| compound | symmetry | system | method | misfit strain for the best simple lattice match to MgO(001) [%] | in-plane strain for the best match to the MgO(001) substrate without symmetry breaking [%] | lattice mismatch strain with MgO(001) for the best simple match that retains symmetry [%] | minimum matching area on MgO(001) within 2% lattice mismatch [Å²] | strain energy on MgO(001) [meV per atom] |
|---|---|---|---|---|---|---|---|---|
| Pd2MgSi | No. 225 | substrate: MgO(001) | r²SCAN | 2.9 | 2.9 | 2.9 | 150 | 8.5 |